Simulation summary

Q: What does r2SCAN meta-GGA give for GaZrF5 (space group P21/c)?
A: The wavenumber ν̃ of the most intense IR line is 418 cm-1, the absolute infrared intensity of the most intense band is 667 km/mol, the summed IR intensity ΣI_IR is 3063 km/mol and the highest polar longitudinal optical phonon frequency is 593 cm-1.

Q: What does r2SCAN meta-GGA give for La2TiO5 (space group Pnma)?
A: The wavenumber ν̃ of the most intense IR line is 239 cm-1, the absolute infrared intensity of the most intense band is 2098 km/mol, the summed IR intensity ΣI_IR is 8741 km/mol and the highest polar longitudinal optical phonon frequency is 849 cm-1.